Na2VNO6 [R32] was studied in GGA-PBE (remark: doubtful: it includes the strain energy of another functional's geometry), where its heat of formation equals -1.35 eV/atom.